Computed values

| formula | case | functional | remark | excess energy of interstitial or interstitialcy Y over the most favorable Y state there [eV] |
|---|---|---|---|---|
| Y transport along the coincidence interface of Rh(111) with SiO2(0001) (α-quartz, O-terminated) | matched at 13:4 surface cells, rotated by 13.9°, SiO2 strained by -1.5% and -1.5% | RPBE | the same calculation in r2SCAN missed its lab check; an idealized interface; metastable, as the host can rebuild around the defect; the defect probably lies lower away from the interface | 1.63 |